Computed values

At the PBEsol ΔSCF on r2SCAN+rVV10 geometries level, a Hf atom (in C12H14Hf; bonded to 10 C, and to 2 O of the surface) of the adsorbed product of the step O-H* + O-Hf(MeCp)2(OMe)* → (O)2Hf(MeCp)2* + MeOH (earlier: Hf(MeCp)2Me(OMe) binds at O-H and loses Me as CH4) on hydroxylated monoclinic HfO2(-111), with 2.3 terminal OH and 2.3 bridging OH per nm² (coverage 0.76 per nm²) (remark: not checked against measurements; the product may have lower forms; less sure for a transition metal in a compound) shows a core-level Hf 4f7/2 binding-energy shift (relative to Hf bonded to O and 11 C in gaseous Hf(MeCp)2Me(OMe)) of 0.36 eV.